(C$_2$H$_5$N$_2$S$_2$)(SCN) [P1] by r²SCAN+D4 => volume 15.1 Å3/atom
cesium palladium iridium oxide Cs$_2$PdIrO$_4$ [Amm2] by DFT (r2SCAN) => formation energy -1.10 eV/atom